First-principles data

Calculations on triclinic Pd3S8 (space group P-1) with DFT-r2SCAN yield a magnetization M of 0.00 Bohr magnetons per atom.
Calculations on Cu3GaS4 (space group I-42m) with DFT-r2SCAN yield a magnetization M of 0.00 Bohr magnetons per atom.
Calculations on rhombohedral AsSb (space group R3m) with DFT-r2SCAN yield a magnetization M of 0.00 Bohr magnetons per atom.
Calculations on beta-K2Te2 with r²SCAN+rVV10 yield a magnetization M of 0.00 Bohr magnetons per atom.
With DFT-r2SCAN, we obtain for irarsite (AsIrS) (space group P2_13) a magnetization M of 0.00 Bohr magnetons per atom.
Calculations on RuGa2 (space group P4/mmm) with DFT-r2SCAN yield a magnetization M of 0.00 Bohr magnetons per atom.
Calculations on tetragonal AlGe2LaLi (space group I-4m2) with DFT-r2SCAN yield a magnetization M of 0.00 Bohr magnetons per atom.
With DFT-r2SCAN, we obtain for monoclinic O3SeSr (space group P2_1/m) a magnetization M of 0.00 Bohr magnetons per atom.
Calculations on CsCl-type BeTi with DFT-PBEsol yield a magnetization M of 0.00 Bohr magnetons per atom.
Calculations on orthorhombic CoSeY2 (space group Cmcm) with DFT-r2SCAN yield a magnetization M of 0.00 Bohr magnetons per atom.
With HSEsol, we obtain for orthorhombic O4Ti2V (space group Fdd2) a magnetization M of 0.14 Bohr magnetons per atom.
Calculations on MgCu4Sn-type MgNi4Y with DFT-r2SCAN (remark: the magnetic order is undecided) yield a magnetization M of 0.08 Bohr magnetons per atom.